Simulation summary

When V<sub>5</sub>CAs<sub>3</sub> (space group P6<sub>3</sub>/mcm) is calculated with GGA-PBE, the magnetic moment is 0.0 μB/atom.

When Lu2ThPd2 (space group R-3) is calculated with r²SCAN, the E<sub>form</sub> is -0.7 eV/atom.

When V<sub>3</sub>Mg<sub>2</sub>O<sub>6</sub> (space group C2/m) is calculated with r2SCAN+rVV10, the E<sub>form</sub> is -2.7 eV/atom.

When Gd<sub>2</sub>NaAsS<sub>2</sub> (space group P-3m1) is calculated with GGA-PBE, the density is 5.42 g/cm³, the E<sub>hull</sub> (compound itself excluded from the hull) is 8 meV per atom and the E<sub>coh</sub> is 4.66 eV/atom.

When CoNaSi<sub>2</sub>O<sub>6</sub> (space group P4<sub>3</sub>2<sub>1</sub>2) is calculated with r²SCAN, the largest atomic magnetic moment is 2.83 Bohr magnetons, the magnetic polarization J is 0.00 T and the energy advantage of parallel spin alignment over the best alternative arrangement is -7 meV per magnetic atom.

When BiCuS2 (space group Pnma) is calculated with r2SCAN+D3, the magnetic moment is 0.0 μB/atom.

We ran r²SCAN on NbLi<sub>3</sub>S<sub>4</sub> (space group Pmn2<sub>1</sub>) and found that its E<sub>form</sub> is -1.3 eV/atom.

When NaLaS2 (space group P63/mmc) is calculated with r2SCAN+rVV10, the E<sub>form</sub> is -2.1 eV/atom.